First-principles data

[r²SCAN-L] Pd2Pt3Ni2 (space group I4mm, tetragonal): net spin moment = 0.33 Bohr magnetons per atom
[PBEsol] RuAgCo (space group Pmm2, orthorhombic), fixed RuIrCo cell: net spin moment = 0.53 Bohr magnetons per atom
[r2SCAN] Pt3Fe4 (space group R3, rhombohedral): net spin moment = 1.87 Bohr magnetons per atom
[HSE06] Sr3RuO6 (space group C2/m), -1.5% uniaxial strain along [100], other dimensions held: net spin moment = 0.20 Bohr magnetons per atom
[PBEsol+U] VSnO4 (space group I41md, tetragonal), ↑↑↓↓ spin order: net spin moment = 0.00 Bohr magnetons per atom
[HISS] MnCuCo4Sn2 (space group P4/mmm, tetragonal), -0.75% (001) biaxial strain (remark: doubtful: it relaxed to a cell whose proportions differ from the given one's by over 8%): net spin moment = 1.41 Bohr magnetons per atom
[r2SCAN] FeCo3Ni12 (space group P4/mmm, tetragonal): net spin moment = 1.08 Bohr magnetons per atom
[LDA] TaMnIr2 (space group Pmmm, orthorhombic) (remark: not the ground state): net spin moment = 0.00 Bohr magnetons per atom